Calculated properties

amorphous In-Zn oxide (In:Zn = 1:2), metal with a share of the trapped electrons at interstitial H (charge -1; with two electrons trapped on metals) / LAK on r2SCAN geometries (remark: such values missed their lab check; a learned potential made the glass; most sites may ionize in a larger cell; most sites include a lasting rearrangement of the glass; most sites are probably less stable than at charge +1) / size of the quadrupole coupling C_Q of ⁶⁷Zn (mean over 16 sites where that is Zn): 20.0 MHz / size of the quadrupole coupling C_Q of ⁶⁷Zn (lowest of 16 sites where that is Zn): 11.3 MHz / size of the quadrupole coupling C_Q of ⁶⁷Zn (highest of 16 sites where that is Zn): 42.1 MHz / scatter (1σ) of the size of the quadrupole coupling C_Q of ⁶⁷Zn (over 16 sites where that is Zn): 7.2 MHz
Au on Si's site near the interface of HfO2/SiO2 on Si0.75Ge0.25(001) strained to Si, 3.0 Å into the Si0.75Ge0.25 from interface 1, the upper (001) face of Si0.75Ge0.25 against SiO2 / HISS (remark: one site in one model; shallow levels aren't counted) / stable charge with the Fermi level at the VBM of Si0.75Ge0.25: 0.00 e / stable charge with the Fermi level at the CBM of Si0.75Ge0.25: -1 e
Cl_i in a-In-Ga-O (In:Ga = 1:1), mean over sites, Fermi level at the conduction band minimum, against ½Cl$_2$ / HISS (remark: a learned potential made the glass; not checked against measurements) / formation energy (charge -1): -1.08 eV
the reaction RhCp(CO)2* → Rh(cyclo[CCHCHCHCH])(CO)2* + H* on Rh(211) precovered with 7.9 O per nm², 1.78 nm² cell / RPBE//rev-vdW-DF2 (remark: the layer rearranges into a higher form than its reference, and a lower one may exist; the clean surface was searched harder than the layer) / energy of the transition state less that on the clean surface, both relative to the gas: 3.43 eV
Ir(111) with fcc-site O at one-quarter-monolayer coverage in a (2×2) arrangement, band of the skeletal bend at C bonded to three C and Ru (mixed with the skeletal bend at CH2 bonded to two C; the highest in wavenumber of 4 such; one mode per cell) at the reacting site after the step Ru(EtCp)2 → C14H17Ru* + H* (Ru(EtCp)2 dissociates at a C-H bond of an ethyl's CH3), in-plane cell area of 1.0 nm² / DFT (PBEsol) (remark: such values missed their lab check in r2SCAN+rVV10; the product may have lower forms) / harmonic wavenumber: 707 cm-1
β-gallium oxide (space group C2/m, no. 12), selenium on the oxygen site, 3-fold Ga-coordinated O site, mean distance 1.91 Å, total magnetic moment 0 μB for q = +4 and 1 μB for q = +3, metastable configuration for q = +4 / DD-r2SCAN (remark: it has rearranged away from the named sites; a lower electronic state was found; one charge is never the lowest (negative U); an unsure charge correction; such values missed their lab check) / relaxation energy (charge +4, from the geometry of charge +3): 2.60 eV / Huang Rhys factor (charge +4, from the geometry of charge +3): 51 / effective phonon energy (charge +4, along the +4/+3 configuration coordinate): 49 meV / relaxation energy (charge +3, from the geometry of charge +4): 2.21 eV / Huang Rhys factor (charge +3, from the geometry of charge +4): 82 / effective phonon energy (charge +3, along the +4/+3 configuration coordinate): 24 meV
C on Ga's site with added H near the interface of Al2O3 on GaN(0001), interface 1 (Al$_2$O$_3$ on Ga-polar GaN(0001)), 3.3 Å into the GaN / HISS (remark: one site in one model; not checked against measurements) / binding energy (positive if bound) relative to a free H atom (charge 0 before and after): 3.63 eV / binding energy (positive if bound) relative to a free H atom (Fermi level at the CBM of GaN): 3.23 eV
4H-silicon carbide (space group P6$_3$mc, no. 186), germanium on the silicon site adjacent to a hydrogen interstitial, at the k site of Si, total magnetic moment 1 μ_B for q = 0 and 0 μ_B for q = -1 / HSE06 hybrid DFT (remark: one charge is never the lowest (negative U); the pair isn't bound at some charges; such values missed their lab check) / relaxation energy (charge 0, from the geometry of charge -1): 0.64 eV / Huang Rhys factor (charge 0, from the geometry of charge -1): 9.5 / effective phonon energy (charge 0, along the 0/-1 configuration coordinate): 62 meV / relaxation energy (charge -1, from the geometry of charge 0): 0.70 eV / Huang Rhys factor (charge -1, from the geometry of charge 0): 9.7 / effective phonon energy (charge -1, along the 0/-1 configuration coordinate): 69 meV
low-cristobalite SiO$_2$(101) (single-silanol coverage: 4.9 nm⁻²), band of the O-H stretch of hydrogen-bonded OH bonded to Si (the 3rd highest in wavenumber of 4 such; one mode per cell) at the reacting site before the step Si-O-H* + HfCl4 → Si-O-HfCl3* + HCl (earlier: SiCl4 binds at O-H and loses Cl as HCl, then H2O replaces the grafted group's Cl with OH, releasing HCl (three times)), in-plane cell area of 1.6 nm² / rev-vdW-DF2 (remark: not checked against measurements) / infrared intensity (per cell, field normal to the surface): 85 km/mol
Nb2N (space group P-31m), Ga on N's site, the lowest of the inequivalent sites, rich limits set by the pure elements or spontaneous vacancies, ignoring other compounds / r2SCAN meta-GGA (remark: not checked against measurements) / solution energy (Nb-rich, Ga from bulk Ga): 2.69 eV / solution energy (N-rich, Ga from bulk Ga): 5.85 eV
reactant complex of the gas-phase abstraction Ni(EtCp)2 + CH3 → Ni(cyclo[C(CH2CH2)CHCHCHCH])(EtCp) + CH4, multiplicity: doublet / ωB97X-D3(BJ) / entropy at 298 K and 1 bar relative to the separated reactants: -163.6 J/(mol K) / Ni-C distance (additional bond between the two reactants): 1.93 Å / Ni-C Mayer bond order (additional bond between the two reactants): 1.01 / total Hirshfeld charge on the first reactant's atoms: 0.09 e / net spin population on the first reactant's atoms: 1.08
gas-phase reaction Sn(CH$_3$)I$_3$ + HI → SnI$_4$ + CH$_4$ / PBE0-D3(BJ)//ωB97X-D3(BJ) (remark: the same calculation in ωB97M-V missed its lab check on activation energies) / activation enthalpy at 298 K (from separated reactants, singlet path): 123.6 kJ/mol